Simulation summary

Experimentally, NaNbO3 (Pbcm) has a formation enthalpy of -1315.9 kJ/mol (298 K). Within r²SCANh, NaNbO3 in Pna21 is found to have a formation energy per atom of -2.75 eV per atom.
Within r2SCAN, a (20-1)-oriented surface of Zr3ZnGa3 in C2/m is found to have a work function φ of 3.41 eV.
Sr3In2P4 in Pnnm was studied in r²SCAN+rVV10, where its shear modulus G equals 32 GPa and its tensile modulus equals 79 GPa.
Co2PdNb4Se12 in C2/m was studied in r²SCAN+rVV10, where its bulk modulus B equals 41 GPa.
Y2Zn3 in Immm was studied in r²SCAN+rVV10, where its net magnetization equals 0.00 μB/atom.
Within r2SCAN, BaCaGaF7 in P2/c is found to have a crystal density of 4.54 g/cc, a decomposition energy ΔE_d (compound minus competing phases) of -3 meV atom⁻¹ and a cohesive energy E_c of 5.06 eV per atom.
Within r2SCAN, Na2AgAs2 in C2/m is found to have a computed electronic band gap of 0.00 eV.
Nb15SnC8 in Cm was studied in r2SCAN, where its net magnetization equals 0.00 μB/atom.